trigonal mercury zinc sulfide (HgZnS2) (P3m1) by GGA-PBE → hole conductivity effective mass (directional harmonic mean) 0.164 m₀, polycrystalline shear modulus in the Voigt-Reuss-Hill approximation 21.60 GPa, VRH-averaged elastic modulus E 57.54 GPa, C11 81.73 GPa, C12 42.99 GPa
monoclinic yttrium scandium gallium nitride (YSc2GaN4) (P2/m) by GGA-PBEsol → hole conductivity effective mass (directional harmonic mean) 0.318 m₀, polycrystalline shear modulus in the Voigt-Reuss-Hill approximation 118.2 GPa, VRH-averaged elastic modulus E 294.0 GPa, ν (Hill average) 0.244, aggregate compressional wave velocity VP 8.026 km/s
trigonal GeSi5C6 (P3m1), +1.5% uniaxial strain along [11-20] by DFT-LDA → hole conductivity effective mass (directional harmonic mean) 0.595 m₀, energy relative to the unstrained structure 3.274 meV atom⁻¹, uniaxial stress (tension positive) 6.642 GPa
rhombohedral indium gallium phosphide (In3GaP4) (R3m), -1.6% biaxial strain in the (0001) plane by LAK → hole conductivity effective mass (directional harmonic mean) 0.259 m₀
hexagonal SiO2 (P6222) by GGA-PBEsol (remark: doubtful) → hole conductivity effective mass (directional harmonic mean) 2.963 m₀
monoclinic SiGe5N8 (Pm), -1.5% uniaxial strain along [010] by DFT-LDA (remark: doubtful) → hole conductivity effective mass (directional harmonic mean) 3.522 m₀
rhombohedral lithium tantalum niobium sulfide (Li2TaNbS6) (R3), +1% biaxial strain in the (0001) plane by GGA-PBE → hole conductivity effective mass (directional harmonic mean) 0.760 m₀, energy relative to the unstrained structure 1.021 meV atom⁻¹, average in-plane stress (σxx + σyy)/2 (tensile > 0) 0.914 GPa
rhombohedral Sn4S7Se (R3m), +2.4% biaxial strain in the (0001) plane by PW91 (remark: doubtful) → hole conductivity effective mass (directional harmonic mean) 0.794 m₀
rhombohedral YLuSe2F2 (R-3m), -0.8% biaxial strain in the (0001) plane by GGA-PBE → hole conductivity effective mass (directional harmonic mean) 0.409 m₀, energy relative to the unstrained structure 1.289 meV atom⁻¹, average in-plane stress (σxx + σyy)/2 (tensile > 0) -1.239 GPa
monoclinic zinc gallium indium oxide (Zn2GaIn3O8) (Cm) by DFT-LDA (remark: doubtful) → hole conductivity effective mass (directional harmonic mean) 0.817 m₀
monoclinic cadmium tin oxide (CdSnO2) (P21/m), at 2 GPa by GGA-PBE → hole conductivity effective mass (directional harmonic mean) 0.879 m₀
tetragonal cesium nickel oxide (Cs2NiO2) (I4/mmm) by GGA-PBEsol (remark: doubtful) → hole conductivity effective mass (directional harmonic mean) 2.765 m₀
tetragonal calcium lead fluoride (CaPbF4) (P4/nmm) by optB88-vdW → hole conductivity effective mass (directional harmonic mean) 2.348 m₀
rhombohedral magnesium zinc oxide (MgZn4O5) (R3m), at 20 GPa by r²SCAN → hole conductivity effective mass (directional harmonic mean) 0.776 m₀
trigonal PbCdSSe (P3m1) by GGA-PBEsol → hole conductivity effective mass (directional harmonic mean) 0.658 m₀
rhombohedral lutetium bismuth aluminum oxide (LuBiAl2O6) (R3), +2.4% biaxial strain in the (0001) plane, other dimensions held by GGA-PBE → hole conductivity effective mass (directional harmonic mean) 1.771 m₀, average in-plane stress (σxx + σyy)/2 (tensile > 0) 9.853 GPa
rhombohedral Zn2SSe (R3m) by PBEsol+U → hole conductivity effective mass (directional harmonic mean) 0.353 m₀
monoclinic thallium silver selenide (TlAg3Se2) (C2/m), -0.8% biaxial strain in the (001) plane by WC (remark: doubtful) → hole conductivity effective mass (directional harmonic mean) 0.239 m₀
rhombohedral MgSiN2 (R3m), +3% biaxial strain in the (0001) plane by GGA-PBE (remark: doubtful) → hole conductivity effective mass (directional harmonic mean) 0.821 m₀
monoclinic Mo2S3Se (P21/m) by PBE+D3(BJ) → hole conductivity effective mass (directional harmonic mean) 0.797 m₀
GaPO4 (C2221), +1.6% uniaxial strain along [010] by DFT-LDA → hole conductivity effective mass (directional harmonic mean) 3.337 m₀
ZnV2O6 (C2), +0.5% uniaxial strain along [001] by GGA-PBEsol (remark: doubtful) → hole conductivity effective mass (directional harmonic mean) 2.893 m₀
SnZnO2 (P4mm) by optB88-vdW (remark: doubtful) → hole conductivity effective mass (directional harmonic mean) 1.157 m₀
trigonal SnSSe (P3m1), +0.8% biaxial strain in the (0001) plane by PBEsol+D3 → hole conductivity effective mass (directional harmonic mean) 0.691 m₀
tetragonal ZrGeO4 (P-4m2) by GGA-PBEsol (remark: doubtful) → hole conductivity effective mass (directional harmonic mean) 1.535 m₀
orthorhombic barium tin zirconium oxide (BaSnZr2O6) (Pmm2) by PW91 (remark: doubtful) → hole conductivity effective mass (directional harmonic mean) 2.857 m₀
Cd3Zn2S5 (R3m), +1% uniaxial strain along [11-20] by GGA-PBE → hole conductivity effective mass (directional harmonic mean) 0.366 m₀, energy relative to the unstrained structure 0.340 meV atom⁻¹, uniaxial stress (tension positive) 0.569 GPa
orthorhombic potassium lanthanum zirconium oxide (KLaZr2O6) (Pmm2) by GGA-PBE (remark: doubtful) → hole conductivity effective mass (directional harmonic mean) 2.131 m₀
rhombohedral Ge3Si3N8 (R3), +0.8% biaxial strain in the (0001) plane by DFT-LDA → hole conductivity effective mass (directional harmonic mean) 1.379 m₀, energy relative to the unstrained structure 1.855 meV atom⁻¹, average in-plane stress (σxx + σyy)/2 (tensile > 0) 4.185 GPa
rhombohedral CuScO2 by WC (remark: doubtful) → hole conductivity effective mass (directional harmonic mean) 0.905 m₀
GeSi5 (P3m1), -1% uniaxial strain along [0001] by GGA-PBE → hole conductivity effective mass (directional harmonic mean) 0.208 m₀, energy relative to the unstrained structure 1.146 meV atom⁻¹, uniaxial stress (tension positive) -1.729 GPa
monoclinic magnesium cadmium zinc sulfide (MgCdZn2S4) (Pm) by GLLB-SC → hole conductivity effective mass (directional harmonic mean) 0.565 m₀